First-principles data

We ran r²SCAN on SrAu₂Zn₄ (space group #136) and found that its atomic volume is 18.7 A^3/atom.
When HgGe₁₅Si₁₆S₄₈ (space group #1) is calculated with r2SCAN+D4, the B_0 is 18 GPa.
When the (102) surface of In2GeS (space group I-42d) is calculated with r²SCAN, the r2SCAN molecular adsorption energy of CH₄ is -0.12 eV.
We ran r²SCAN on Heusler LiNi₂Ge and found that its ΔE_f is -0.33 eV/atom.
We ran derived from HSE06, and from the study of self-trapping (r2SCAN, with the carrier's self-interaction removed), with any spin-orbit correction on Ca3TeO6 (space group R-3) and found that its calculated bandgap with any SOC correction, minus the depth of the hole polaron level is 2.90 eV.
We ran a search for hops corrected in HSE06 (with a learned potential, which alone relaxed some or all structures) on K₄CdCl₆ (space group #167) and found that its activation energy for chlorine migration by the vacancy mechanism along the most favourable path, calculated with HSE06 is 0.317 eV.
When the (11-20) face of 4H-ZnS is calculated with r²SCAN, the surface energy σ is 0.52 J/m².
When the (110) face of Sm₃GaO₆ (space group #36) is calculated with r²SCAN (remark: 4f levels left out), the electron affinity E_ea calculated with a semilocal XC functional is 1.06 eV and the E_vac − E_VBM (semilocal DFT) is 5.37 eV.